First-principles data

Compound; Space group; Case; Functional; Remark; Enthalpy relative to the R-3m structure [meV/atom]
CuAu-ordered GaAlN2; P-4m2, No. 115; at 12 GPa; WC; doubtful: it includes the strain energy of another functional's geometry; -138.1
SnZnO2; P3m1, No. 156; at 12 GPa; AM05+U; doubtful: it includes the strain energy of another functional's geometry; -47.73
HfTiSe4; Cmmm, No. 65; at 6 GPa; rSCAN; doubtful: it includes the strain energy of another functional's geometry; -157.1
Mg3ZnS4; P4/mmm, No. 123; at 6 GPa; PET-OMat-S (machine-learned potential); -; -2.88
TaCo3; P3m1; at 5 GPa; EAM (force field); -; 63.53